Computed values

crystal & symmetry & case & method & remark & result \\
\hline
Co adatom on Si-terminated fluorite CoSi2(311) & - & ideal cut, lowest-energy termination & RPBE & the same calculation in r2SCAN missed its lab check on pure metals' adatoms; its lowest form is Si vacancy plus Si adatom plus Co adatom; a lower path may exist; this ideal face wouldn't be stable in equilibrium & diffusion barrier E$_{m}$ perpendicular to [0$\bar{1}$1] 2.18 eV; total activation energy of diffusion (E$_{form}$ + E$_{mig}$), direction perpendicular to [0$\bar{1}$1], stoichiometric crystal at 300 °C 2.44 eV; TS energy across [0$\bar{1}$1] relative to the unreconstructed defect 2.01 eV \\
CsCl-type RuAl Σ3 (112)[1$\bar{1}$0] symmetric tilt boundary with interstitial B & - & 1.15 solute atoms per nm² & LAK + Landauer transport & the same calculation in r2SCAN missed its lab check on pure metals' clean boundaries; may not be converged & impurity-induced excess boundary resistance (resistance × area) 0.023 fΩ m²; area-normalized resistance 0.720 fΩ m²; mean electron reflectance 49.5 %; Landauer conductance per unit cross-sectional area 0.6881 ×10¹⁵ S/m² \\
cubic Pt (platinum) & Fm$\bar{3}$m & one fluorine atom captured by a single vacancy, F next to 12 Pt, including the vacancy's formation, F taken from HF with release of H2 & RPBE on rescaled r²SCAN geometries & not checked against measurements; run without spin, though r2SCAN would give the crystal moments & heat of solution without zero-point correction 3.37 eV; solution energy with zero-point vibrational energy (ZPVE) evaluated at the r2SCAN level 3.28 eV \\
gas-phase dissociative ionization e⁻ + ScCl2(OEt) → ScCl(OEt)⁺ + Cl + 2 e⁻ & - & - & PBE0-D3(BJ)//ωB97X-D3(BJ) & not checked against measurements & E$_{th}$ (thermochemical, 0 K) 11.45 eV \\
monoclinic InGaZnO$_{4}$ (IGZO) & P2/m & defect pair of a N dopant on an O site and antisite Zn on the Ga sublattice, Ga and Zn ordered in rows, charge +3, spin 1/2, on the O site with 1 Ga and 3 In at a mean 2.15 Å, about C1 symmetry, nucleus: Ga with 5 O at 1.85 to 2.23 Å, 3.52 Å from the atom with the most spin & HSE & the isotropic part lacks core polarization & isotropic hyperfine parameter a(⁶⁹Ga) 0.57 MHz; b(⁶⁹Ga) (axial hf term, A∥ = a + 2b) 0.42 MHz \\
cubic ZnTe (zinc telluride) & F$\bar{4}$3m & Shockley partial of 90° character, Burgers vector 1/6⟨112⟩, line along ⟨110⟩, glide plane (111), lowest core structure found, dipole array with cores 20 Å apart & HSE06 on r²SCAN geometries & not checked against measurements; the cell has little or no gap, so it may not be converged & average line energy of the Te- and Zn-terminated dislocation cores, sum of core, elastic strain and fault terms 0.449 eV/Å \\
tetragonal ZrO$_{2}$ (zirconium dioxide) & P4$_{2}$/nmc & Ru dopant on a Zr site & DD-RSH-CAM & - & minimum Ru–O interatomic distance in charge state -1 2.02 Å; displacement of Ru from the lattice site in charge state -1 0.35 Å; minimum Ru–O interatomic distance in charge state -2 2.12 Å; displacement of Ru from the lattice site in charge state -2 0.25 Å; minimum Ru–O interatomic distance in charge state -4 2.02 Å; displacement of Ru from the lattice site in charge state -4 1.27 Å \\
LaF3(0001) & - & ligand transfer F* + SiCl2(CH3)2 → Cl* + SiFCl(CH3)2, which hands Cl to a top La atom (originally bonded to 9 F), 1.33 nm² cell & r²SCAN+rVV10 & - & ΔZPE_ads (before reaction) 0.02 eV \\
zinc blende ZnO with uncompensated vacancies on 4.17% of the O sites & - & stress-free, Zn48O46 cell & HSE06 on r²SCAN+rVV10 geometries & not checked against measurements & valence band edge relative to the wurtzite VBM, with levels aligned at the anions 0.24 eV; shift of the conduction band minimum from its wurtzite-phase value, referenced to the anions -0.30 eV \\
substitutional F at the O site in a-InGaZnO with In:Ga:Zn = 2:1:2 & - & at an O site originally bonded to Ga at 1.78 Å, Ga at 1.91 Å, In at 2.15 Å & HSE & a learned potential made the glass; not checked against measurements; one site in one model & (+/−) defect level below the bottom of the conduction band -1.19 eV \\
Si-substituted InGaZnO$_{4}$ (R3m, 25% of the Zn sublattice, 3.1×10²¹ cm⁻³) & - & crystal with Ga and Zn in separate layers, periodic array of neutral dopants, at the undoped r2SCAN lattice, no spin-orbit coupling & LAK on r²SCAN geometries & not checked against measurements; the valence band edge is ill-defined & doping-induced shift of the lowest sublevel of the split valence band edge -1.181 eV; spectral weight of the lowest sublevel of the split valence band edge 18 %; doping shift ΔE$_{v}$ of the second-lowest-energy component of the split VB edge -0.419 eV; spectral weight w of the second-lowest-lying state split from the VB edge 28 % \\
neutral Br atom interacting with a second neutral Br atom in vacuum & - & lowest electronic state found, relative to the separate atoms & scalar-relativistic Hartree-Fock & not checked against measurements & potential energy of interaction with the atoms 0.7 Å apart 619.1 eV; potential energy of interaction with the atoms 0.8 Å apart 372.8 eV; potential energy of interaction with the atoms 0.9 Å apart 238.3 eV; potential energy of interaction with the atoms 1 Å apart 157.7 eV; potential energy of interaction with the atoms 1.1 Å apart 105.5 eV; potential energy of interaction with the atoms 1.2 Å apart 70.30 eV \\